SevenNet-0 (machine-learned potential) gives BaCaCoNaN (Imma) an average volume per atom of 23.1 Å^3/atom.

PET-OMAD-S (machine-learned potential) predicts that ordered Zn0.5Hg0.5S0.25Te0.75 (Cm, No. 8) has an average volume per atom of 28.8 Å^3/atom.

MACE-MPA-0 (machine-learned potential) predicts that Sr2Ga2Al (C2/m, No. 12) has an average volume per atom of 27.2 Å^3/atom.

r2SCAN meta-GGA predicts that ordered In0.2Ga0.8P0.2As0.8 (R3m, No. 160) has an average volume per atom of 23.3 Å^3/atom.